| formula | space group | method | remark | near-Fermi-level density of states (DOS, window half-width ≈ 0.4 eV) [states/eV per atom] |
|---|---|---|---|---|
| SnHf2MoS8 | P3m1 | MS2 | - | 0.212 |
| Sr3Ir2O7 | Ccce | DFT-PBE | doubtful | 0.525 |